First-principles data

Crystal & Symmetry & System & Functional & Remark & Result \\
\hline
(101)-oriented alpha-cristobalite SiO₂ with 4.9 Q3 Si-OH surface sites per nm² & - & band of the Si-O stretch of OH bonded to Si (mixed with the bend of OH bonded to Si; motion of the slab's own bonds; 5 modes per cell) at the reacting site before the step Hf-O-H* + AlMe3 → Hf-O-AlMe2* + CH4 (earlier: HfCl4 binds at O-H and loses Cl as HCl, then H2O replaces the grafted group's Cl with OH, releasing HCl (three times)), 1.6 nm² cell & PBEsol & such values missed their lab check in r2SCAN+rVV10 & intensity-weighted band center in the harmonic approximation 919 1/cm \\
hydroxylated α-Al₂O₃(0001) (15.3 bridging OH/nm²) & - & band of the symmetric Al-O stretch of O bonded to three Al (mixed with the rock of CH3 bonded to Al; one mode per cell) at the reacting site after the step O-SiMe3* + AlMe3 → O-AlMe2* + SiMe4 (earlier: SiMe3(NMe2) binds at O-H and loses NMe2 as HNMe2), 1.4 nm² cell & r2SCAN+rVV10 & the product may have lower forms; less sure, as it couples to atoms that were held & fraction of the band's vibrational character from the assigned motion 20 % \\
missing O atom near the interface of amorphous La₂O₃ with amorphous SiO₂ & - & 1.8 Å into the amorphous La2O3 from interface 1, at a site bonded to 4 La & HISS & one site in one model; shallow levels aren't counted; the defect moves or rebonds away from this site; a lower structure may be missing & equilibrium trap charge state with EF at Ev of a-La₂O₃ 2 e; q at EF = E_CBM of amorphous La₂O₃ 0.00 e \\
OH adsorbed on GaN(10-10), with one OH on each top Ga and one H on each top N & - & coverage 1.01 per nm², intact & r2SCAN+rVV10 & at best metastable, as a reacted form is lower in r2SCAN+rVV10 & shortest O-H···O hydrogen bond length, from the adsorbate's H to the acceptor 1.73 Å; largest Δd(O-H) on adsorption 0.021 Å \\
low-density a-InGaZnO₄ (ρ = 5.24 g/cm³) & - & O atom (of those within 4 Å) whose 1s level changes most at an O vacancy (charge 0) & r2SCAN ΔSCF & not checked against measurements; a learned potential made the glass; some sites aren't minima in HSE06; some sites include a lasting rearrangement of the glass & mean O 1s core-level binding-energy shift over the 8 sites bonded to 1 In, 1 Ga and 1 Zn (relative to the O mean in the defect-free film) -0.35 eV \\
bare β-Ga₂O₃(010) & - & ordered monolayer of the carboxylic acid C13H26O2 (R-COOH → RCOO* + H*, R = dodecyl, H* on a surface anion), 2.91 molecules per nm², 2 per cell & BEEF-vdW on rev-vdW-DF2 geometries & not checked against measurements; the uncoated surface has a lower, rebuilt form & average reaction energy per adsorbate (uncoated surface and gas as reference, negative = favourable) -2.99 eV \\
gaseous SiF2I & - & name: difluoroiodosilyl radical & binary-encounter-Bethe (BEB) theory on Hartree-Fock orbitals with an ωB97M-V threshold & this method missed its lab check & total electron ionization (EI) cross-section maximum 8.94 Å² \\
(CH₃)₂NNH₂ on Rh(111) with 3.0 preadsorbed PF₃ per nm² & - & 1.01 nm² cell & rev-vdW-DF2 & this method missed its lab check on clean surfaces & Ead (negative = bound) -2.02 eV; coverage-induced change in adsorption energy from the clean surface (positive if weaker) -0.32 eV \\
m-ZrO₂ & - & As-on-O substitution, on the O site with 3 Zr neighbours at a mean 2.09 Å, net spin 0 μB at charge +3 and 1 μB at charge +2, in a metastable form at charge +3 & HSE06 & it has rearranged away from the named sites; one charge is never the lowest (negative U); the host also self-traps holes; such values missed their lab check & PL band width W(0 K) for hole capture by the +2 state 0.41 eV \\
Ge_Ti defect at a depth of 1.0 Å in Si-terminated C49-TiSi₂(021) & - & axes a < c < b, Ge relaxes off the site & rev-vdW-DF2 & the real surface would probably be partly covered by its own adatoms; metastable, as the impurity lies lower away from the site & height of the germanium atom over the uppermost atoms of the pristine surface 0.79 Å; Ge displacement from the ideal lattice site 1.84 Å; nearest-neighbor Ge–Si distance 2.54 Å; QTAIM charge of Ge 0.15 e; largest host-lattice atomic displacement u_max 0.25 Å \\
Si & - & pair made of interstitial H and a substitutional Pt atom, in its lowest form at each charge & HSE06 & - & relaxation volume of the defect with charge 0 1.1 Å³; lower bound over defect orientations of the formation energy change per unit tensile biaxial strain in the (001) plane, defect charge 0 -20 meV/%; maximum dE_f/dε over defect orientations for biaxial tensile strain in the (001) plane, charge state 0 -3 meV/%; dE_f/dε for uniaxial stress ∥ [110] (ε > 0 in tension, q = 0, min. over orientations) -40 meV/%; rate of change of the formation energy with uniaxial-stress tensile strain along [110], q = 0, highest value over orientations 37 meV/% \\
transition state for the gas-phase abstraction reaction Nb(CH₃O)₅ + OH → Nb(CH₃O)₄(HCHO) + H₂O & - & doublet path & ωB97X-D3(BJ) & - & magnitude of ν_imag 560 1/cm; r_Nb–O (extra reactant–reactant bond) 2.08 Å; MBO(Nb–O) for the additional bond between reactants 1 and 2 0.73; Hirshfeld fragment charge (first reactant) 0.20 e; net spin population on the first reactant fragment 0.91 \\
Ga dangling bond with two As and one O back-bond near the Al₂O₃/cation-terminated In₀.₅Ga₀.₅As(001) interface & - & 0.5 Å into the In0.5Ga0.5As from interface 1, the upper cation-terminated (001) face of In0.5Ga0.5As against Al2O3, total charge 0, reaction: Ga-H + HCl → Ga-Cl + H2 & r2SCAN+rVV10 & one path at one site in one model; not checked against measurements & ΔE(∞), reactants and products each at infinite separation -1.27 eV \\
OH adsorbed on the mixed aluminum/rhodium-terminated (110) face of RhAl already covered with 5.9 Al(CH₃) species per square nanometer & - & 1.01 nm² cell & RPBE//rev-vdW-DF2 & the same calculation in rev-vdW-DF2 missed its lab check on clean surfaces; the surface itself rearranges & formation energy referenced to gas-phase H₂O and H₂ -0.18 eV; coverage-induced change in adsorption energy from the clean surface (positive if weaker) 0.00 eV \\
WSi₂ & I4/mmm & interstitial N, most stable site, N next to 2 Si and 2 W, N taken from NH3 with release of H2 & r2SCAN+rVV10 on rescaled r2SCAN geometries & not checked against measurements & energy of solution ΔE_sol (ZPE not included) 4.11 eV; ΔE_sol (with r2SCAN ZPE correction) 3.72 eV \\
amorphous gallium zinc oxide with an atomic Ga:Zn ratio of 2:1 & - & Ga atom (bonded to 4 O; 3.68 Å from the defect) at an O vacancy (charge +2; the missing O was bonded to 2 Ga and 1 Zn; nearest metals Ga at 1.9 Å, Ga at 2.1 Å, Zn at 2.5 Å, Ga at 3.4 Å and Ga at 3.5 Å) & HSE06 on r2SCAN geometries & such values missed their lab check; a learned potential made the glass & C_Q(⁷¹Ga) 22.9 MHz \\